Simulation summary

r2SCAN run on orthorhombic YBO2Se(130) (space group Cmc21, orthorhombic), Se termination above O, from the bulk band edges finished: VBM depth below vacuum = 6.28 eV
HSE06 run on rutile (TiO2), Ti-site Cu (remark: further charges may be stable) finished: zero-phonon line (ZPL) for electron capture at q = -1 = 2.44 eV, Franck-Condon shift dFC for capture of an electron by a center of charge -1 = 0.80 eV, mean phonon energy ħω for electron capture at q = -1 = 81 meV, lower bound to the Huang-Rhys S factor for electron capture at a centre in charge state -1 = 9.9, classical barrier for nonradiative electron capture in the -1 charge state = 0.83 eV, free-to-bound emission peak (radiative electron capture, initial q = -1) = 1.64 eV
r2SCAN with HSE06 band edges run on rhombohedral CaSc2TiO6 (space group R3, rhombohedral), Sc-site vacancy, site 3a at 0 0 0.72 (remark: further charges may be stable) finished: (0/−3) level relative to the valence band maximum = 1.57 eV, (0/−3) level's depth below the conduction band minimum = 3.63 eV
r2SCAN with HSE06 band edges run on monoclinic CuBeGaSe3 (space group Cm, monoclinic), Be-site Li, in the growth that favours it most (remark: further charges may be stable) finished: formation energy ΔEf with the Fermi level at the center of the bandgap = -0.24 eV
r2SCAN run on monoclinic Ca2RuO4 (space group P21/c, monoclinic), dilute Sr impurity (remark: it replaces Ca) finished: solution energy referenced to the solute chemical potential at saturation = 0.19 eV, solute misfit volume = 4.1 Å³ per solute atom
HSE06 run on ZnP2S6 (space group C2/c), F on S's site, site 8f at 0.11 0.09 0.59 finished: (+1/−1) level relative to the valence band maximum = 1.86 eV, (+1/−1) level's depth below the conduction band minimum = 1.18 eV
r2SCAN run on TiV3O8 (space group Cm), (010) surface, ending in TiV3O8 over TiV3O8 finished: surface energy σ = 0.79 J/m2
r2SCAN run on monoclinic Sc3FeSi3(20-1) (space group C2/m, monoclinic), Sc termination above Sc2Si finished: outward shift δz of outer Sc atoms with respect to mid-slab = -0.17 Å
r2SCAN run on rhombohedral Ca2MnPt3(10-11) (space group R-3m, rhombohedral), Pt termination above Ca and, on the other side, Ca termination above MnPt2 finished: surface energy averaged over both terminations = 1.33 J/m2, isotropic part of the mean tensile surface stress = 1.7 N/m
HSE06 run on ZnNiP4O12 (space group C2/c), (001) surface, ending in O over O and O, from the bulk band edges finished: VBM depth below vacuum = 10.08 eV
r2SCAN+U run on tetragonal VSiO(PO4)2(100) (space group P4/ncc, tetragonal), a half layer of O termination above P, a half layer of O, O, O, VSiO, O, O, 2 O, P, P, 2 O and O, from the bulk band edges finished: electron affinity χ = 6.28 eV
r2SCAN run on orthorhombic NbFe6Al5(011) (space group Immm, orthorhombic), Fe termination above Al, Fe and Nb finished: electron work function = 4.27 eV